First-principles data

Q: What does HSE06 give for Au on Si's site next to interstitial H in diamond cubic Si (Fd-3m) (charge -1, spin 1/2, about C1 symmetry, nucleus: Si with 4 Si at 2.36 to 2.37 Å, 7.72 Å from the atom with the most spin)?
A: The local spin population from Voronoi analysis is 0.032 electrons, the PAW-sphere s spin population of the atom is 0.003 electrons, the p-orbital spin population in the atom's PAW sphere is 0.012 electrons and the d-projected spin magnetization within the atom's PAW sphere is 0.001 electrons.